corundum-type In2O3 (R-3c), (0001) surface, 7.3 Å film
functional: PBEsol
conduction band minimum below the vacuum level: 5.09 eV
observed: In2O3 (Ia-3): electron affinity = 4.3 eV

monoclinic Al$_{2}$Ga$_{2}$SiO$_{8}$ (C2/m)
functional: r2SCAN+D4
enthalpy of formation: -2.75 eV per atom

monoclinic Pb$_{2}$TaScGe$_{2}$ (C2)
functional: PBE
remark: doubtful: the cell and its end members may not have kept one structure
enthalpy of mixing ΔH$_{mix}$ from the F222 end members ScTaGe$_{4}$ and ScTaPb$_{4}$: 90.50 meV atom⁻¹

tetragonal RuO$_{2}$ (ruthenia) (P4$_{2}$/mnm), (100) surface plane, 11.2 Å thick
functional: PBEsol
surface formation energy: 1.67 J/m²